high-temperature tetragonal La2NiO4, +5.4% shear strain between [100] and [001]
functional: DFT-r2SCAN
remark: not the ground state; doubtful
spin polarisation near the Fermi level: 35.97 %

Fe4Ni2PdPt [Cmmm]
functional: PBEsol+DMFT
largest lasting moment of a d shell in the paramagnet: 2.381 μB
largest instantaneous moment of a d shell: 2.677 μB

C2H8MgN2O4S2 [P2_1/c]
functional: DFT (LDA)
calculated band gap: 4.39 eV

BaCoH6Li [F-43m]
functional: DFT-r2SCAN
mean electron effective mass: 0.96 electron masses

Ba2FeO6Sc [P4/mmm], spins 120° spiral
functional: BLYP
remark: doubtful
energy relative to the parallel start: 58.23 meV per Fe atom

Cd4Mg3Se7 [R3m]
functional: DFT (LDA)
mean electron effective mass: 0.09 electron masses

CuP2U [I4/mmm], +4.5% biaxial strain in the (001) plane
functional: DFT-HSE06
calculated band gap: 0.00 eV

rutile O2V [P4_2/mnm], +1.5% uniaxial strain along [110]
functional: DFT-PBEsol
density of states within about 0.2 eV of the Fermi level: 0.518 states/eV per atom
spin polarisation near the Fermi level: 79.28 %
largest spin moment on one atom: 0.805 μB
energy relative to the unstrained cell: 3.053 meV/atom
uniaxial stress, positive in tension: 6.728 GPa

HfCr3Al2C2 [P3m1]
functional: DFT-PBEsol
remark: without LO-TO splitting
highest zone-center phonon frequency: 691 cm⁻¹

Ag6CaGa2 [P4/mmm]
functional: r2SCAN+SOC
formation energy: -0.17 eV per atom

CoMnZn2 [I4/mmm], at 3 GPa
functional: OFR2
density of states within about 0.2 eV of the Fermi level: 0.338 states/eV per atom
mean Fermi velocity: 5.795 10⁵ m/s
spin polarisation near the Fermi level: -16.76 %
largest spin moment on one atom: 3.421 μB

AlAs3Ga5Sb3 [P3m1]
functional: revPBE0
remark: doubtful
calculated smallest direct gap: 0.930 eV

ordered Cd0.375Zn0.625S0.75Te0.25 [P3m1], +1.6% biaxial strain in the (0001) plane
functional: Stillinger-Weber (force field)
energy relative to the unstrained cell: 6.390 meV/atom
mean in-plane stress, positive in tension: 2.590 GPa

Zn6S3Se2Te [R3m]
functional: PET-OMat-S (machine-learned potential)
elastic constant C44: 23.85 GPa
Poisson's ratio (Hill average): 0.291
longitudinal speed of sound in a polycrystal: 4.504 km/s
transverse speed of sound in a polycrystal: 2.447 km/s
elastic Debye temperature: 286.6 K

Y3Fe2Au [P4/mmm], on the lattice of Y3Ru2Au
functional: PBEsol+DMFT
largest lasting moment of a d shell in the paramagnet: 1.316 μB
largest instantaneous moment of a d shell: 2.093 μB
mass enhancement of the quasiparticles: 2.398

CoFePt2 [Imm2]
functional: DFT (LDA)
remark: without LO-TO splitting
highest zone-center phonon frequency: 291 cm⁻¹

Li2O8Ti3Zn [P2_13], -0.8% biaxial strain in the (001) plane
functional: DFT-PBEsol
calculated band gap: 3.23 eV

SnU [P6_3/mmc]
functional: DFT (LDA)
net magnetic moment: 1.21 μB per atom

PbCa3S4 [Cmmm]
functional: DFT-HSE06
calculated smallest direct gap: 3.324 eV

Hf2Ni3V [R-3m]
functional: DFT-HSE06
remark: doubtful: it includes the strain energy of another functional's geometry
formation energy: -0.26 eV per atom

B2Ni5 [Cmmm], spins alternating (100) planes
functional: DFT-r2SCAN
remark: doubtful: a label or description may not fit the structure that was computed
volume: 9.1 Å³ per atom

Y5O7 [C2/m], +3% uniaxial strain along [010]
functional: DFT-HSE06
volume: 13.8 Å³ per atom

L12 AgCu3 [Pm-3m], on the lattice of PdCu3
functional: DFT-HSE06
shear modulus (Hill average): 50.50 GPa
Young's modulus (Hill average): 136.2 GPa
elastic constant C11: 183.2 GPa
elastic constant C12: 133.2 GPa
elastic constant C44: 80.65 GPa
Poisson's ratio (Hill average): 0.349

Cr7V [I4/mmm], at 4 GPa
functional: DFT-HSE06
volume: 11.1 Å³ per atom